First-principles data

compound & space group & method & result \\
\hline
Zn2ScSbO6 & R3, #146 & r2SCAN & heat of formation -2.18 eV/atom \\
Mg5CdTe2O12 & P1, #1 & a calculation of effective masses (r2SCAN on PBE0's structure, without spin-orbit coupling) & average hole effective mass 4.86 m_0; minimum eigenvalue of the hole effective-mass tensor 3.47 m_0; maximum eigenvalue of the hole effective-mass tensor 13 m_0; density of states effective mass of holes mdh 5.91 m_0; energy separation between the highest and second-highest valence bands at the VBM k-point 0.29 eV; minimum splitting between the top two valence bands near the VBM 0.04 eV \\